[r2SCAN meta-GGA] Cd7Se6Te in I-4m2, P(Se) (site 2 of 3), 1 in 12: a-axis lattice constant = 4.342 Å, lattice constant c = 43.71 Å, average distance from the dopant site to its 4 nearest neighbors = 2.526 Å, ΔV/V (per-atom volumes) = -0.895 %
[DFT (PBEsol)] YPt2Ge2 in P4/nmm: a-axis lattice constant = 4.219 Å, lattice constant c = 10.19 Å